Within DFT (r2SCAN), SrCu2Se2 (space group I4/mmm) is found to have a NN Cu–Se separation of 2.50 Å and a NN Sr–Se separation of 3.26 Å.

Ag3AuSe2 (space group I4132) was studied in DFT (r2SCAN), where its Vzz(Ag) equals -2.83 ×10²¹ V/m², its asymmetry parameter of the electric field gradient at Ag equals 0.65, its Vzz(Se) equals 6.41 ×10²¹ V/m² and its asymmetry parameter of the electric field gradient at Se equals 0.00.

Ba2Si2Te5 (space group Pna21, no. 33) was studied in r2SCAN+SOC, where its valence-band spin splitting equals 3 meV, its spin splitting of the conduction band equals 0.00 meV and its k-linear conduction-band spin-splitting coefficient equals 0.31 eV Å.

Within DFT (r2SCAN), LaCu2AlS4 (lanthanum copper aluminum sulfide) (space group I222, no. 23) is found to have a NN Cu–S separation of 2.24 Å, a NN Al–S separation of 2.25 Å and a NN La–S separation of 3.04 Å.

Within r2SCAN shifted to the HSE06 gap, Li2PbO6H6 (space group P21/c, no. 14) is found to have a refractive index at 589 nm approximately along c* of 1.71, an index of refraction for b-polarized light (589 nm) of 1.72 and a principal refractive index at 589 nm (6° from a) of 1.76.

Ca2AlF7 (calcium aluminum fluoride) (space group Pnma, no. 62) was studied in DFT (r2SCAN), where its electron density-of-states effective mass equals 0.61 m0, its 300 K effective density of conduction-band states NC equals 1.2e+19 cm⁻³, its energy difference between the first and second conduction bands equals 1.01 eV, its mh* equals 16 m0, its valence band DOS mass equals 16 m0 and its effective density of states for holes at T = 300 K equals 1.7e+21 cm⁻³.

Sr2CuGe3 (strontium copper germanide) (space group Fmmm, no. 69) was studied in DFT (r2SCAN) (remark: metallic, and in good metals electrons carry most of the heat), where its electronic contribution to the thermal conductivity at 300 K (Wiedemann–Franz law) equals 13 W/mK, its bulk/shear modulus ratio equals 1.27, its vl equals 4.75 km s⁻¹, its shear wave velocity equals 2.94 km s⁻¹, its mean acoustic wave velocity equals 3.25 km s⁻¹, its T_Debye equals 336 K and its κ_min equals 0.71 W/mK.

Within DFT (r2SCAN), VCuAl2 (space group P4/mmm) is found to have a NN Cu–Al separation of 2.64 Å and a NN V–Al separation of 2.64 Å.